DFT results

## trigonal Li₂ThBi₂ [P3̄m1, trigonal], P = 2 GPa
r2SCAN+rVV10 results
electron band mass: 0.38 m0

## CS2 [Cmce], at 0.5 GPa
MS1 results
remark: doubtful
electron band mass: 1.25 m0